Q: What does HSE06 give for S on Si's site in diamond cubic Si [Fd-3m] (charge +1, spin 1/2, about C3v symmetry, nucleus: Si with 4 Si at 2.36 to 2.37 Å, 8.06 Å from the atom with the most spin, mean of 3 alike) (remark: the isotropic part lacks core polarization)?
A: The ²⁹Si principal hyperfine coupling constant (smallest in magnitude) is -11.0 MHz, the intermediate-magnitude principal value of the ²⁹Si hyperfine tensor is -11.1 MHz and the ²⁹Si A-tensor eigenvalue of greatest magnitude is -12.1 MHz.

Task: estimate the TASK result for H interstitial near the m-ZrO₂(001)/a-SiO₂ interface (amorphous SiO₂ layer, 6.3 Å away from interface 1, bonded to 1 oxygen when the charge is +1 and to 1 silicon when it is -1) (remark: one site in one model; its depth differs with its charge; the same calculation in HSE06 missed its lab check).
Answer: E(+1/-1) − Ev, m-ZrO₂ 3.26 eV

Task: estimate the transition-state theory on rev-vdW-DF2//r2SCAN+rVV10 result for the etch step *CoCl2 + *Cl → CoCl3(g) (the Co is an adatom, and takes Cl from the terrace) on Co(0001) with 7.1 Cl per nm² on its terrace (0.84 nm² cell) (remark: not checked against measurements; the products lie above the transition state).
Answer: common logarithm of k in s⁻¹ from the starting state of the path, 25 °C 9.3, common logarithm of k in s⁻¹ from the starting state of the path, 250 °C 10.7 and common logarithm of k in s⁻¹ from the starting state of the path, 600 °C 11.4

Task: estimate the r2SCAN result for ZrO₂:Gd,Nb (6.25 and 6.25 cat%, respectively) in the monoclinic P21/c phase (no applied stress, one SQS realization with cell contents Zr₂₈Gd₂Nb₂O₆₄).
Answer: orientationally averaged static dielectric constant, clamped cell 21.2, lowest principal static dielectric constant at constant strain 17.1, intermediate principal static κ at fixed strain 22.4 and highest principal component of the static clamped-strain permittivity 24.2

Task: estimate the r2SCAN on HSE06 geometries result for the arsenic–vacancy complex (As_Si–V_Si) in 4H-SiC (S = 1 defect in 4H, Q = -1, occupying two Si_k sites, ~C1 symmetry) (remark: such values missed their lab check; not corrected for spin contamination).
Answer: ZFS parameter D (spin-spin only) -2477 MHz and unsigned ZFS E value (electron spin dipolar term only) 633 MHz

Q: What does HSE06 give for a Ga dangling bond back-bonded to three N atoms near the interface of Si₃N₄ on the polar faces of Al₀.₂₅Ga₀.₇₅N (0.6 Å into Al₀.₂₅Ga₀.₇₅N from its metal-face (0001) plane, which forms interface 1 with Si₃N₄) (remark: one site in one model; shallow levels aren't counted; the defect moves or rebonds away from this site)?
A: The equilibrium trap charge state with the Fermi level at Ev of Al₀.₂₅Ga₀.₇₅N is 1 e and the stable charge state at the CBM of Al₀.₂₅Ga₀.₇₅N is -1 e.

Q: What does CCSD(T)//ωB97X-D3(BJ) give for the gas-phase reaction SiCl3(CH2CH2CH3) + Si(NH2)(OSiH3)3 → SiCl2(NH2)(CH2CH2CH3) + SiCl(OSiH3)3 (second reactant: a molecular model of an amino group on oxide; surface modeled: silicon oxynitride) (remark: not checked against measurements)?
A: The ΔH of reaction at 298 K is -4.0 kJ mol⁻¹.

Task: estimate the ωB97M(2)//PBE0-D3(BJ) result for the gas-phase reaction cyclo[CH(CH3)CH2CH2CH2CH2] → cyclo[CH(CH3)CH2CH2CHCH] + H2 (remark: not checked against measurements).
Answer: molar reaction enthalpy at 298 K 118.3 kJ mol⁻¹

Q: What does RPBE on r2SCAN geometries give for copper diffusing by the vacancy mechanism in TiB₂ [P6/mmm] (substitutional on the Ti site, paired with V_Ti) (remark: not checked against measurements; may not be converged with the cell's size)?
A: The vacancy–solute binding energy, positive for attraction is -0.11 eV.

Q: What does RPBE//rev-vdW-DF2 give for the CH₃NH₂–ScSi(010) adsorption system (scandium/silicon surface termination, Miller indices in the c < a < b setting) (remark: the same calculation in rev-vdW-DF2 missed its lab check on binding energies; the program warned about an electronic state)?
A: The ΔG of adsorption at 200 °C and a pressure of 10 Pa, harmonic adsorbate model is 0.53 eV, the ΔG of adsorption at 300 °C and a pressure of 10 Pa, harmonic adsorbate model is 0.77 eV and the ΔG of adsorption at 400 °C and a pressure of 10 Pa, harmonic adsorbate model is 1.00 eV.

Q: What does r2SCAN+rVV10//rev-vdW-DF2 give for O₂* → 2 O* on O-precovered Ir(111) (9.7 O/nm²) (1.03 nm² of surface per periodic cell) (remark: the same calculation in rev-vdW-DF2 missed its lab check on clean surfaces' barriers; the barrier may be too high, as the path starts above the reactants' lowest state; the layer rearranges into a higher form than its reference, and a lower one may exist; the search may have missed a lower arrangement of the layer; any barrier to entering the layer is left out)?
A: The energy of the activated complex relative to the reactant in the gas phase is -0.10 eV.

Task: estimate the r2SCAN result for V_O + 1H defect complex in a-InGaZnO₄ (270 K/ps quench) (charge state -1, H bonded to Ga (1.57 Å), closest O 2.66 Å away from H) (remark: a learned potential made the glass; this method's wavenumbers just missed their lab check).
Answer: ω_max of H (harmonic) 1871 cm^-1 and QB(H) -0.42 e

Q: What does HSE06 on r2SCAN+rVV10 geometries give for Ce-doped brookite TiO₂ (1 Ce on Ti sites per 8 f.u.) (at zero stress) (remark: the same calculation in r2SCAN+rVV10 missed its lab check; these methods wrongly put other TiO2 phases below rutile; the brookite cell's phonons weren't tested)?
A: The energy with the rutile phase taken as zero is -67.6 meV per formula unit.

Q: What does r2SCAN give for the fluorine–vacancy complex (F_O–V_O) in low quartz (SiO₂) (charge state -1) (remark: such values missed their lab check)?
A: The O 1s EB(defective) − EB(pristine) in the initial-state picture for an atom 1.9 Å from the defect centre is -1.51 eV, the O 1s EB(defective) − EB(pristine) in the initial-state picture for an atom 2.1 Å from the defect centre is -1.02 eV, the O 1s EB(defective) − EB(pristine) in the initial-state picture for an atom 2.3 Å from the defect centre is -1.88 eV, the O 1s EB(defective) − EB(pristine) in the initial-state picture for an atom 2.8 Å from the defect centre is -0.98 eV, the O 1s EB(defective) − EB(pristine) in the initial-state picture for an atom 3.0 Å from the defect centre is -1.49 eV and the O 1s EB(defective) − EB(pristine) in the initial-state picture for an atom 3.1 Å from the defect centre is -1.05 eV.

Task: estimate the r2SCAN+rVV10 result for a freestanding (010)-oriented monoclinic ZrO₂ (P21/c) thin film with a thickness of 6 cation layers (exchange of one O for 2 F on both faces, 2 per face per 27 Å² cell) (remark: not checked against measurements).
Answer: surface stress σs parallel to the 5.13 Å side of the cell (+ tensile, − compressive) 0.15 N/m, surface stress perpendicular to the 5.13 Å cell edge (tensile positive) -0.83 N/m and absolute off-diagonal component of the surface stress tensor, with one axis along the 5.13 Å cell edge 0.30 N/m

Q: What does r2SCAN on r2SCAN+rVV10 geometries give for the reaction Si-H + HF → Si-F + H2 of one molecule with one Si-H bond in a-SiCN:H (39 at.% H, Si₃₆N₂₂C₂₈H₅₄) (at one 1.5 Å bond picked for a low product, with the attacked Si bonded to 1 H, 2 N and 1 C, and the leaving H to 1 Si) (remark: not checked against measurements; the glass is a bond-switching model)?
A: The reactant complex energy with respect to the isolated molecule and the empty glass is -0.30 eV.

Q: What does r2SCAN-D4//ωB97X-D3(BJ) give for the gas-phase ion-pair formation e⁻ + Sb(OMe)2 → Sb(OMe)⁻ + OCH3⁺ (rearranged) + e⁻ (remark: not checked against measurements)?
A: The thermochemical threshold at 0 K is 9.02 eV.

Q: What does ωB97M-V//ωB97X-D3(BJ) give for an intermediate complex in the ligand exchange TiBr₄ + BCl₃ → TiBr₃Cl + BBrCl₂ in the gas phase (singlet, both breaking and forming bonds present) (remark: not checked against measurements)?
A: The ΔH_298 with respect to the isolated reactants is 39.0 kJ mol⁻¹.

Task: estimate the r2SCAN + dilute-defect thermodynamics with r2SCAN vibrations result for a silicon-site vacancy (V_Si) in Ti₅Si₃ [P6₃/mcm] (remark: this method missed its lab check on diffusion in compounds; uses lower magnetic states in which it wasn't relaxed).
Answer: log10 of the equilibrium defect site fraction (per lattice site) at 400 °C, on-stoichiometry -15.8, log10 ceq (per lattice site) at 400 °C, Si-rich by 0.2 at.% -25.1 and log10 ceq (per lattice site) at 400 °C, Ti-rich by 0.2 at.% -10.1

Task: estimate the RPBE//rev-vdW-DF2 result for HCHO adsorbed on Mo/Si-terminated tetragonal MoSi2(110) (remark: the same calculation in rev-vdW-DF2 missed its lab check).
Answer: adsorption energy, with more negative values meaning stronger binding -1.08 eV and formation energy E_f with respect to gaseous CH₄, H₂O and H₂ 1.29 eV

Q: What does BEEF-vdW on rev-vdW-DF2 geometries give for an ordered monolayer of the thiol C11H24OS (R-SH → RS* + ½ H2, R = 11-hydroxyundecyl) on bare Ru(0001) (remark: this kind of calculation missed its lab check)?
A: The packing density with the lowest energy per molecule among 3.97, 4.54 and 5.29 is 5.29 molecules/nm².

Q: What does HSE06-D3(BJ)//r2SCAN+rVV10 give for the reaction [C6H5N]H* + MoO2Br2 → [C6H5N]MoO2Br* + HBr at a full inhibitor layer of aniline (bound by aniline + OH* → C6H6N* + H2O; 4.5 per nm²), less one molecule per cell, on amorphous Al₂O₃ with 7.2×10¹⁴ OH/cm² (cell footprint 1.11 nm²) (remark: not checked against measurements; one patch of a glass that a learned potential made; the slab has a lower form)?
A: The transition-state level, with the zero of energy at the separated reactants is 0.28 eV, the activation energy Ea referenced to the adsorbed state is 1.17 eV, the reaction energy with the products still adsorbed, referenced to the separated reactants is -0.23 eV and the reaction energy including product desorption, relative to the separated reactants is -0.11 eV.

Q: What does r2SCAN with HSE06 band edges give for a titanium dopant on a beryllium site (Ti_Be) in α-BeO (optimal growth conditions for doping, Ti at -0.35 eV and Be at -0.67 eV on a chemical-potential scale where the pure elements are 0) (remark: an unsure finite-size correction; not checked against measurements)?
A: The E_f(q = -3, EF = E_VBM) is 30.55 eV and the E_f(q = -4, EF = E_VBM) is 39.65 eV.

When CdAg (Pm-3m) is measured, a = 3.332 Å (β' (B2), stable below 210 °C).
Q: What does r2SCAN give for CdAg [Pm3̄m] (remark: the lattice has imaginary phonons at 295 K in one or more functionals)?
A: The cell parameter a is 3.345 Å.

Task: estimate the r2SCAN-D4/SMD//B3LYP-D4 result for the cleavage of the Ge–Si bond by aqueous HF₂⁻ in the GeH(SiH₃)(OH)-SiH₃ cluster model of SiGe (1 M etchant, +3 explicit H2O, direct reaction, no adduct formed) (remark: this method missed its lab check; the change with temperature is unreliable; ωB97M-V's barriers for Ge and SiGe are far above those from measured etch rates).
Answer: decadic logarithm of the Eyring–Polanyi rate per bond in s⁻¹ at 80 °C with etchant at 1 mol dm⁻³ -8.3

Task: estimate the B2GP-PLYP-D3(BJ)//ωB97X-D3(BJ) result for the reaction ZrOI₂(g) + e⁻ → ZrOI(g) + I⁻(g) (remark: not checked against measurements).
Answer: thermochemical threshold at 0 K 0.85 eV

Task: estimate the PBEsol result for Co_3 cluster on monolayer WSe₂ (unreacted with the surface) (remark: the same calculation in r2SCAN+rVV10 missed its lab check; rests on an intact structure that is metastable against reacting with the surface).
Answer: energy of the heaped or upright form less the flat-lying form -0.76 eV

Q: What does HSE06 give for polar orthorhombic (Pca21) Hf0.5Zr0.5O2 with S on 6.25% of the anion sites (no applied stress, one SQS realization with cell contents Hf₁₆Zr₁₆O₆₀S₄) (remark: not checked against measurements)?
A: The ε∞ (mean) is 4.93.

Q: What does HSE06 on r2SCAN geometries give for an In atom (bonded to 4 O and 1 H; to 4 O without the defect; 2.03 Å from the defect) at an O vacancy holding one H (charge -1; as H on metal; the missing O was bonded to 2 In and 2 Zn; nearest metals Zn at 1.9 Å, In at 2.1 Å, In at 2.1 Å, Zn at 2.5 Å and In at 3.2 Å) in amorphous InGaZnO_x (In/Ga/Zn molar ratio 5/1/6) (remark: such values missed their lab check, which had only other elements; a learned potential made the glass; it may ionize in a larger cell; metals trap two of the electrons, and in HSE06 such forms are almost never as stable as charge +1)?
A: The ¹¹⁵In nuclear quadrupole coupling constant (C_Q) is 233 MHz.

Q: What does HISS give for a substitutional technetium impurity at the hafnium site in m-hafnium oxide (spin magnetic moments of 3 and 2 μB in charge states 0 and -1, respectively) (remark: such values missed their lab check)?
A: The Franck–Condon shift dFC in charge state 0, from the geometry of charge state -1 is 0.94 eV, the Huang–Rhys factor S for relaxation in charge state 0 from the geometry of charge state -1 is 16, the effective phonon energy at charge 0, 0/-1 configuration coordinate is 52 meV, the Franck–Condon shift dFC in charge state -1, from the geometry of charge state 0 is 0.94 eV, the Huang–Rhys factor S for relaxation in charge state -1 from the geometry of charge state 0 is 16 and the effective phonon energy at charge -1, 0/-1 configuration coordinate is 51 meV.

Task: estimate the r2SCAN on r2SCAN+rVV10 geometries result for the reaction Si-N + HF → Si-F + H-N of one molecule with one Si-N bond in a-SiCN:H (21 at.% H, Si₄₆N₃₂C₂₆H₂₈) (one bond of length 1.79 Å, chosen for low product energy, between the attacked Si (bound to 1 H and 3 N) and the departing N (bound to 3 Si, at 89° and 120° to the bond)) (remark: barely checked against measurements; the glass is a bond-switching model; this glass's gap and easiest reactions may be those of defects; probably about 0.2 eV too low, to judge by coupled cluster on molecules; the highest of 2 saddles).
Answer: relative TS energy ΔETS (w.r.t. the gas-phase reactant and guest-free glass) 0.31 eV and barrier to reaction from the molecule's energetically most favourable state beside the bond 0.82 eV

Q: What does RPBE//rev-vdW-DF2 give for the surface step TiI* + H* → Ti* + HI* over Al-terminated Al₃Ti(110) (remark: a lower minimum lies just before the saddle; the top lies below the separated reactants or products)?
A: The energy barrier measured from the isolated adsorbed reactants is 2.13 eV.